Computed values

Formula & System & Method & Remark & Barrier to diffuse 10 Å from its lowest-energy site [eV] \\
\hline
interstitial Sb solute atom in hydrogenated amorphous silicon carbonitride SiCN:H (39% H) & 0 charge state, average over supercells & DFT-r2SCAN & not checked against measurements; the glass is a bond-switching model; charge or spin leaves the guest in some cells & 2.65 \\